Computed values

hybrid DFT (HSE06) predicts that germanium at the hafnium position in HfZrO₄ (hafnium zirconate) (Pc) (net spin 1 μB at charge +1 and 0 μB at charge 0) (remark: such values missed their lab check) has an effective phonon energy ħΩ in charge state +1, along the +1/0 configuration coordinate of 27 meV, a reorganisation energy λ for q = 0, starting at the q = +1 equilibrium geometry of 1.54 eV, a Huang–Rhys factor in charge state 0, starting from the geometry of charge state +1 of 45, an effective phonon energy ħΩ in charge state 0, along the +1/0 configuration coordinate of 31 meV and a PL band width W(0 K) for electron capture by the +1 state of 0.58 eV.
DFT (r2SCAN) gives the complex formed by aluminum at the germanium position and phosphorus at the germanium position in α-quartz germanium(IV) oxide (P3₁21) (charge 0, C1 symmetry, local vibrational mode: the 6th highest of 12, in a phonon gap) (remark: its lab check passed, but had no case like this) a harmonic vibrational wavenumber of 658 1/cm.
r2SCAN+rVV10//rev-vdW-DF2 predicts that SiH3SiHSiH3 adsorbed on Si-terminated C54-TiSi2(111) precovered with 15.4 F per nm² (1.36 nm² cell) (remark: the same calculation in rev-vdW-DF2 missed its lab check on clean surfaces; the surface itself rearranges; the layer rearranges into a lower form than its reference; the layer has a lower arrangement that the search missed; may include a further rebuilding of the surface) has a reaction energy of formation from gaseous SiH₄ and gaseous H₂ of 0.39 eV and a change in E_ads with respect to the pristine surface (positive = less strongly bound) of 1.06 eV.
RPBE//rev-vdW-DF2 gives the reaction AlCl₂F* → AlCl₂* + F* on Al/Ir-terminated IrAl(110) precovered with 11.7 F per nm² (1.02 nm² cell) (remark: the layer has a lower arrangement that the search missed; the surface itself rearranges; the layer rearranges into a higher form than its reference, and a lower one may exist; may include a further rebuilding of the surface; only an estimate, as no saddle converged; the clean surface's value is doubtful) a change in transition-state energy from the clean surface, with both energies relative to the gas of 1.49 eV.